{"compound": "VMo2TaC4", "space_group": "R3m", "system": "-4.5% biaxial strain in the (10-10) plane, other dimensions held", "method": "revPBE", "average DOS within approximately ±0.2 eV of the Fermi level [states/eV per atom]": 0.480}
{"compound": "HgBa2CuO4", "space_group": "P4/mmm", "method": "rSCAN", "remark": "doubtful: it includes the strain energy of another functional's geometry", "E_form [eV atom⁻¹]": -1.80}
{"compound": "Sr2PbZrO6", "space_group": "P4/mmm", "system": "at 1.5 GPa", "method": "revPBE", "calculated electronic band gap [eV]": 0.89}
{"compound": "Ba3HfSn2O9", "space_group": "P4/mmm", "method": "DFT (PBE)", "E_form [eV atom⁻¹]": -2.61}
{"compound": "ZB indium phosphide", "method": "HSE06@PBE", "calculated Eg^dir [eV]": 1.090, "expt.": "band gap 1.35 eV (sphalerite, at Γ)"}
{"compound": "W2MoS3Se3", "space_group": "Cm", "system": "ε_biax = +1.5% in the (001) plane, all other strains zero", "method": "PBE+D3(BJ)", "strain-induced change in total energy [meV atom⁻¹]": 6.312, "⟨σ∥⟩ (tension positive) [GPa]": 3.736}
{"compound": "NiCd4", "space_group": "Im-3m", "method": "PET-OMat-S (machine-learned potential)", "volume [Å³/atom]": 22.8}
{"compound": "HgCdSe2", "space_group": "P3m1", "method": "r2SCAN meta-GGA", "volume [Å³/atom]": 29.3}